Computed values

| crystal | space group | system | theory | remark | result |
|---|---|---|---|---|---|
| amorphous indium-zinc oxide (1:2 In:Zn) | - | O atom (neighbours Zn at 1.92 Å (which has 4 O), Zn at 1.92 Å (4 O), Zn at 2.01 Å (4 O), Zn at 2.20 Å (4 O)), no defects, quench #3 | r2SCAN ΔSCF | not checked against measurements; a learned potential made the glass | core-level O 1s binding-energy shift (relative to its element's mean in the defect-free film) 0.27 eV |
| W | Pm-3n | Ni migration by the vacancy mechanism, on W's site, paired with a vacancy of W | DFT (r2SCAN) | this method missed its lab check on differences between solutes | activation energy of diffusion with equilibrium vacancies 6.68 eV; activation energy of diffusion at a fixed vacancy concentration 2.91 eV |
| zincblende ZnS | F-43m, No. 216 | Pb_Zn, net charge 0 e | DFT (r2SCAN) | such values missed their lab check, which had only other elements | initial-state S 2p binding-energy shift from the perfect crystal (mean over 4 atoms 2.7 Å from the defect's centre) -0.35 eV; initial-state Zn 2p binding-energy shift from the perfect crystal (mean over 11 atoms 3.9 Å from the defect's centre) 0.01 eV; initial-state S 2p binding-energy shift from the perfect crystal (mean over 4 atoms 4.5 Å from the defect's centre) 0.05 eV; initial-state Zn 2p binding-energy shift from the perfect crystal (one atom 5.4 Å from the defect's centre) 0.02 eV |
| bare (001) surface of the monoclinic polymorph of HfO2 | - | ordered monolayer of the thiol C6H5F9S (R-SH → RS* + H*, R = 1H,1H,2H,2H-perfluorohexyl, H* on a surface anion), 2-molecule cell, 2.53 molecules/nm² | r2SCAN+rVV10 on rev-vdW-DF2 geometries | not checked against measurements; the surface may rebuild to a lower form | reaction energy per molecule (from the uncoated surface and the gas, negative if favourable) -2.43 eV |
| N-covered Mo(211) at a coverage of 8.3 N atoms/nm², starting from the clean surface | - | reaction 1/2 N2(g) → N(surface), surface area of 0.97 nm² per cell | rev-vdW-DF2//r2SCAN+rVV10 | r2SCAN+rVV10 missed its lab check; a rebuilt layer, which a real surface needn't reach; r2SCAN+rVV10's magnetism here may be an artefact | mean reaction energy (from zero up to this coverage) -1.59 eV; mean reaction energy (from 6.2 per nm² up to this coverage) -1.60 eV |
| fluorinated α-Al2O3(0001), with 10.2 F per nm² | - | reaction Al(OiPr)* + F* + iPrOH(g) → Al(OiPr)2* + HF(g) at a top Al atom (originally bonded to 3 F and 3 O), in a rebuilt form of the surface, 1.37 nm² cell | rev-vdW-DF2//r2SCAN+rVV10 | not checked against measurements; the surface has many rebuilt forms, and lower ones may exist | reaction energy of the ligand's uptake -0.41 eV |
| F-covered Pd(111) at a coverage of 11.4 F atoms/nm², starting from the clean surface | - | reaction F(g) → F(surface), surface area of 0.79 nm² per cell | r2SCAN+rVV10 | this method missed its lab check; a rebuilt layer, which a real surface needn't reach; its electronic state is in doubt; r2SCAN+rVV10's magnetism here may be an artefact | mean reaction energy (from zero up to this coverage) -3.14 eV |
| melt-quenched amorphous InGaZnO4 (quench rate 3 K/ps) | - | Zn atom (neighbours O at 1.92, 1.99, 2.04 and 2.16 Å; nearest metal In at 2.80 Å), no defects, quench #6 | r2SCAN ΔSCF | not checked against measurements; a learned potential made the glass | core-level Zn 2p binding-energy shift (relative to its element's mean in the defect-free film) 0.22 eV |